Calculated properties

Compound, Symmetry, Case, Functional, Result
orthorhombic BiInHgTe, "Cmmm, #65", (110) surface plane, r2SCAN+rVV10, E_surf 0.1 J/m2
CrNb2O6, P42/mnm, -, r2SCANh, volume 11 Å³ per atom
triclinic HfCu4O4, "P-1, #2", -, DFT-r2SCAN, magnetization M 0.0 μ_B/atom
rhombohedral ScSmS2, "R-3m, #166", -, DFT-PBEsol, PBEsol bandgap without the f bands for the valence state in the Hubbard-I approximation 0.0 eV
YPSe3, P-1, -, r2SCAN+rVV10, volume 25 Å³ per atom
hexagonal Be2Re, "P6/mmm, #191", -, DFT-r2SCAN, bulk modulus 230 GPa
tetragonal NbAcO4, "I4_1/a, #88", -, DFT-HSE06, calculated energy gap 6.0 eV
Bi2Se, P-3m1, -, r2SCAN+rVV10, E_f -0.2 eV atom⁻¹
orthorhombic TiPdO4, "Pmn2_1, #31", -, r2SCANh, volume 10 Å³ per atom
monoclinic NbK2Se3, "C2/m, #12", -, constrained RPA (on r2SCAN's bands without spin), "JH (cRPA, frontier d bands) 0.22 eV; energy cost of moving an electron between two ions divided by the hopping broadening of its orbitals 1.15; cRPA U/W ratio of the frontier d bands 1.61; on-site Coulomb repulsion U in the frontier d bands from constrained RPA 1.9 eV"
monoclinic Zn3TeSe2O4, "P2_1, #4", -, r2SCAN+rVV10, magnetization M 0.0 μ_B/atom
orthorhombic Nb8Ge, "Fmmm, #69", -, DFT-r2SCAN, bulk modulus 175 GPa